Calculated properties

compound; space group; theory; result
K2HgO2; I4/mmm; r²SCAN; "mean refractive index change per unit pressure 13.97 10⁻³ per GPa; maximum stress-optic constant C 9.89 per TPa; max. AOFM for longitudinal acoustic waves 10 10⁻¹⁵ s³/kg"
orthorhombic CsICl2 (cesium dichloroiodide); Pnma; r2SCAN+rVV10; "mean refractive index change per unit pressure 65.08 10⁻³ per GPa; maximum stress-optic constant C 45.5 per TPa; max. AOFM for longitudinal acoustic waves 145.01 10⁻¹⁵ s³/kg; maximum Brillouin figure of merit n⁷p²/(ρv) 1565.3 10⁻⁹ m² s/kg"
orthorhombic InS (indium monosulfide); Pbca; r2SCAN+rVV10; "mean refractive index change per unit pressure 198.64 10⁻³ per GPa; maximum stress-optic constant C 131.08 per TPa; max. AOFM for longitudinal acoustic waves 1006.44 10⁻¹⁵ s³/kg; maximum Brillouin figure of merit n⁷p²/(ρv) 6116 10⁻⁹ m² s/kg"
TlNbOF4; C2; r2SCAN+rVV10; "mean refractive index change per unit pressure 25.49 10⁻³ per GPa; maximum stress-optic constant C 18.45 per TPa; max. AOFM for longitudinal acoustic waves 53 10⁻¹⁵ s³/kg; maximum Brillouin figure of merit n⁷p²/(ρv) 687.6 10⁻⁹ m² s/kg"